## cubic MgZr₃N (Pm-3m)
PBEsol results
volume: 18.0 Å³/atom

## orthorhombic LaRu₂IrSi₂ (Cmmm)
r²SCAN results
volume: 16.7 Å³/atom

## cubic Sc₄Ru₇Ge₆ (Im-3m)
r²SCAN results
volume: 15.7 Å³/atom

## tetragonal K₂TiMoO₆ (P4mm)
r²SCAN results
volume: 12.7 Å³/atom

## tetragonal Na₂PdSn₃ (P4/mmm)
r2SCAN+rVV10 results
volume: 23.0 Å³/atom

## monoclinic HgZnBO₃ (Cm)
r2SCAN+rVV10 results
volume: 14.3 Å³/atom

## triclinic LaBr₄O₂(ClO₂) (P-1)
r2SCAN+rVV10 results
volume: 22.5 Å³/atom

## orthorhombic ThPo₂O₆ (Immm)
r²SCAN results
volume: 13.9 Å³/atom